Calculated properties

[LAK on r2SCAN geometries] amorphous InGaZnO₄ with a low mass density of 5.53 g cm⁻³, O atom (bonded to 1 In, 1 Ga and 2 Zn; 2.51 Å from the defect) at an O vacancy holding one H (charge +1; as H on metal; the missing O was bonded to 2 In, 1 Ga and 1 Zn; nearest metals Ga at 1.7 Å, Zn at 2.0 Å, In at 2.6 Å, In at 2.9 Å and Ga at 3.2 Å) (remark: such values missed their lab check; a learned potential made the glass): electric quadrupole coupling constant C_Q of the O-17 nucleus = -3.24 MHz